Within DFT-PBEsol, CuAg5Ni4 (space group P4/mmm) is found to have a mean density of states in a window of roughly ±0.2 eV centred on EF of 1.056 states/eV per atom, a spin polarisation in the vicinity of the Fermi level of -43.98 %, a Voigt–Reuss–Hill shear modulus of 51.30 GPa, an E_VRH of 138.8 GPa, an elastic stiffness constant C11 of 229.9 GPa and an elastic stiffness constant C12 of 101.1 GPa.